DFT results

r²SCAN gives monoclinic Lu2Ge2O7 (C2/m, no. 12) a CBM effective mass of 0.41 m₀.
r²SCAN gives Tl3SbSe3 (R3m) a CBM effective mass of 0.38 m₀.